Computed values

Compound; Symmetry; System; Functional; Remark; Result
a 6-atom Sn cluster on hydroxylated α-Al2O3(0001), with 15.3 bridging OH per nm²; -; lowest form found, unreacted with the surface; HSE06+D3(BJ)//r2SCAN+rVV10; the same calculation in r2SCAN+rVV10 missed its lab check; "average adatom–adatom binding energy per atom of the cluster, isolated-adatom reference (positive = attractive) 1.46 eV; energy released per atom on forming the adsorbed cluster from free gas-phase atoms (positive if exothermic) 2.89 eV; dissociation energy into adsorbed 4-atom and 2-atom clusters 2.08 eV"
HF-induced splitting of Si(OSiH3)2(OH)-OH (SiO2 model cluster) at its Si–O bond with H3O⁺ as co-reactant under aqueous conditions; -; reactants plus 3 explicit H2O, preformed etchant complex conc. 1 M, associative mechanism; ωB97M-V/C-PCM//B3LYP-D4; this method missed its lab check; "Δ‡G at 25 °C (greatest increase from the reactants or any preceding local minimum) 78.1 kJ mol⁻¹; log10 of the Eyring rate constant per bond (s⁻¹) at 25 °C and 1 M preassociated etchant -0.9"
vacuum-separated HfO2 (110) slab containing 8 cation planes and constructed from the non-centrosymmetric orthorhombic structure (space group Pca2_1); -; polar axis along c, under -3% biaxial strain, clean surfaces; r2SCAN+rVV10; "not checked against measurements; it may have no barrier to the lower form; only metastable"; "film-center polar displacement along the bulk polar direction divided by the bulk polar displacement 95 %; size of the in-plane polar shift between the cation and anion sublattices in the middle of the film 0.303 Å; magnitude of the out-of-plane cation–anion polar displacement at the film center 0.000 Å"
a-MgAl2O4; -; reaction Mg-O + H2O → Mg-OH + H-O of one molecule with one Mg-O bond, single typical site, bond length 2.08 Å, first shell of target Mg: 5 O, of leaving O: 1 Al and 3 Mg, angles to the bond at O: 89°, 109°, 128°; rev-vdW-DF2 on r2SCAN+rVV10 geometries; "barely checked against measurements; a learned potential made the glass; other bonds change too; probably about 0.2 eV too low, to judge by coupled cluster on molecules; the search is unsure in glasses with a metal"; energy of the transition state with respect to the separated reactants (free molecule and glass) 1.50 eV
H_i defect in amorphous Ga-Zn oxide, cation ratio Ga:Zn = 1:5; -; independent structural model 7 with 150 atoms; r2SCAN + transition-state theory; "a learned potential made the glass; the activation energy is too high, to judge by measurements"; "activation energy for defect diffusion (charge +1, 100–400 °C) 1.29 eV; log10 of the Arrhenius prefactor of the diffusivity in cm²/s for charge +1 between 100 and 400 °C -0.8"
step in which adsorbed CH3CH(CH3)NC(CH3)NC(CH2)CH3 and adsorbed O react to give adsorbed CH3CH(CH2)NC(CH3)NC(CH2)CH3 and adsorbed OH on Cu(111); -; -; harmonic transition-state theory on r2SCAN+rVV10//rev-vdW-DF2; the same calculation in rev-vdW-DF2 missed its lab check on barriers; "log10 of the forward reaction rate per site in s⁻¹ at unit coverages and 200 °C 2.3; log10 of the forward reaction rate per site in s⁻¹ at unit coverages and 300 °C 4.0; log10 of the forward reaction rate per site in s⁻¹ at unit coverages and 400 °C 5.2; log10 of the reverse rate coefficient in s⁻¹ per surface site at 300 °C, for unit coverages of the reacting species 3.9"
Hf2Ni2Sn; P42/mnm, no. 136; r2SCAN-optimized geometry; r2SCAN; -; Fermi velocity averaged over the Fermi surface 3.26 ×10⁵ m/s
elementary step cyclo[CCCCHCH(O)CH]* + O* -> cyclo[CCCCCH(O)CH]* + OH* on the Mo(110) surface; -; -; optB88-vdW//rev-vdW-DF2; not checked against measurements; reaction energy relative to isolated adsorbed species, without coadsorbate interactions 0.99 eV